First-principles data

Within PBEsol, a (110)-oriented surface of Pt-Ni-Al compound Pt2Ni3Al5 [P2/m, No. 10] (8.2-Å-thick slab) is found to have a surface energy per unit area of 2.03 J/m2. A (001)-oriented surface of Sc-Au compound ScAu4 [I4/m, No. 87] (8.1-Å-thick slab) was studied in HSE03 (remark: doubtful: it includes the strain energy of another functional's geometry), where its surface energy per unit area equals 1.41 J/m2. A (11-20)-oriented surface of Sr-Al compound SrAl [R-3m, No. 166] (4.5-Å-thick slab) was studied in PET-OMAD-S (machine-learned potential), where its surface energy per unit area equals 0.65 J/m2. Within PBEsol, a (010)-oriented surface of Pd5PtGeSi2 [Amm2, No. 38] (16.7-Å-thick slab) is found to have a surface energy per unit area of 1.71 J/m2. Within MACE-MPA-0 (machine-learned potential), a (100)-oriented surface of Ta-Ir compound TaIr5 [Cmmm, No. 65] (5.8-Å-thick slab) is found to have a surface energy per unit area of 2.95 J/m2. A (110)-oriented surface of Ir-Rh compound IrRh4 [I4/m, No. 87] (4.2-Å-thick slab) was studied in HSE06 (remark: doubtful: it includes the strain energy of another functional's geometry), where its surface energy per unit area equals 2.81 J/m2. A (110)-oriented surface of Fe-Pt-Ni compound Fe4Pt3Ni [P4/mmm, No. 123] (7.5-Å-thick slab) was studied in SOGGA (remark: doubtful: it includes the strain energy of another functional's geometry), where its surface energy per unit area equals 2.69 J/m2. The (100) surface of Ni5In [Cmmm] (7.3 Å film) was studied in AM05 (remark: doubtful: it includes the strain energy of another functional's geometry), where its surface energy per unit area equals 2.30 J/m2. A (11-20)-oriented surface of Rh-Co-Ni compound RhCo5Ni [R3m, No. 160] (6.3-Å-thick slab) was studied in N12 (remark: doubtful: it includes the strain energy of another functional's geometry), where its surface energy per unit area equals 2.52 J/m2. A (110)-oriented surface of NbWGe4 (niobium tungsten germanide) [C2/m, No. 12] (6.2-Å-thick slab) was studied in PBEsol, where its surface energy per unit area equals 1.90 J/m2. Within r2SCAN, a (11-20)-oriented surface of Sr-Ca-Au-Ga compound SrCaAu2Ga2 [P-3m1, No. 164] (9.1-Å-thick slab) is found to have a surface energy per unit area of 0.95 J/m2. Within PET-OMAD-S (machine-learned potential), the (010) surface of MgZn3S4 [Cm] (5.8 Å film) is found to have a surface energy per unit area of 0.50 J/m2. Within PET-MAD-S 1.6 (machine-learned potential), a (100)-oriented surface of Ti-Bi compound Ti2Bi [I4/mmm, No. 139] (8.1-Å-thick slab) (remark: doubtful: the cells may differ in a second way, such as a distortion that only some of them made, so their differences needn't come from the stated change) is found to have a surface energy per unit area of 1.33 J/m2. Within PBEsol, a (010)-oriented surface of Ni2Pd4Ge2Si [Amm2, No. 38] (21.7-Å-thick slab) is found to have a surface energy per unit area of 1.80 J/m2. Within r2SCAN+D3(BJ), the (100) surface of Y5PtSe4 [I4/mmm] (6.0 Å film) (remark: doubtful: it includes the strain energy of another functional's geometry) is found to have a surface energy per unit area of 1.28 J/m2. Within r2SCAN, a (0001)-oriented surface of Mg-Zn-Al compound Mg3ZnAl3 [P63/m, No. 176] (11.7-Å-thick slab) is found to have a surface energy per unit area of 0.74 J/m2.